First-principles data

DFT-r2SCAN run on amorphous InGaZnO4 of low density (4.75 g/cm³), O atom (bonded to 2 In and 2 Zn; 3.78 Å from the defect) at an O vacancy holding one H (charge +1; as H on metal; the missing O was bonded to 2 In and 1 Ga; nearest metals Ga at 1.8 Å, In at 2.3 Å, In at 2.4 Å, Ga at 3.3 Å and Zn at 3.4 Å) (remark: not checked against measurements; a learned potential made the glass; without the cell's charged background, about 0.2 eV higher per unit of positive charge; with the core hole its sign may differ) finished: initial-state ΔBE(O 1s) vs. the O mean in the defect-free film = -0.22 eV, O 1s binding energy shift in the initial-state approximation, relative to the same atom without the defect = 0.04 eV